Simulation summary

Task: estimate the DFT-PBEsol result for a (100) slab of CaNiSi₂ (space group Cmcm, No. 63) (spin-restricted).
Answer: surface formation energy 1.30 J m-2

Q: What does DFT (r2SCAN) give for a (010) slab of LuZr₂Pt₃Sn₂Bi (space group Imm2, No. 44)?
A: The surface formation energy is 1.66 J m-2.

Task: estimate the r2SCAN+rVV10 result for a (001) slab of RbKTi₄W₁₀Bi₂ (space group P4mm, No. 99).
Answer: surface formation energy 0.13 J m-2

Q: What does DFT (r2SCAN) give for the (131) surface of HfTa3Ni2 (space group Fmm2) (no spin)?
A: The surface formation energy is 2.54 J m-2.

Task: estimate the DFT (r2SCAN) result for the (112) surface of NaAlSi2C3 (space group P42/mmc).
Answer: surface formation energy 1.08 J m-2

Q: What does DFT (r2SCAN) give for a (011̄2) slab of LiPd₂Al₃ (space group P3̄m1, No. 164)?
A: The surface formation energy is 1.18 J m-2.

Q: What does r2SCAN+rVV10 give for a (001) slab of Cs₄ZnSe₃ (space group P1̄, No. 2) (remark: perhaps lowered by a distortion)?
A: The surface formation energy is 0.30 J m-2.

Q: What does DFT (r2SCAN) give for the (001) surface of Na3BeZn2P3 (space group Cmcm)?
A: The surface formation energy is 0.57 J m-2.

Task: estimate the r2SCAN+rVV10 result for a (110) slab of KTl₂In₃Te₂Se₄ (space group I4/mcm, No. 140).
Answer: surface formation energy 0.30 J m-2

Task: estimate the r2SCAN+rVV10 result for a (310) slab of Mg₂CdTe₃ (space group Cmc2₁, No. 36).
Answer: surface formation energy 0.40 J m-2

Q: What does r2SCAN+rVV10 give for a (001) slab of RbReO₄ (space group I4₁/a, No. 88)?
A: The surface formation energy is 0.27 J m-2.

Q: What does DFT (r2SCAN) give for a (110) slab of pyrochlore Sc₂Si₂O₇?
A: The surface formation energy is 1.36 J m-2.

Task: estimate the r2SCAN+rVV10 result for a (110) slab of Bi₂₃MoAs₈Te₂₄ (space group P1, No. 1) (remark: may be polar).
Answer: surface formation energy 0.43 J m-2

Q: What does DFT (r2SCAN) give for a (101̄3) slab of Ca₄Zn₂As₂Te₃ (space group P3̄m1, No. 164)?
A: The surface formation energy is 0.34 J m-2.

Q: What does r2SCAN+rVV10 give for a (321) slab of Cs₇Ca₂H₁₁ (space group C2/m, No. 12)?
A: The surface formation energy is 0.28 J m-2.

Task: estimate the DFT (r2SCAN) result for a (112̄6) slab of La₂MgSiO₆ (space group R3̄, No. 148).
Answer: surface formation energy 1.42 J m-2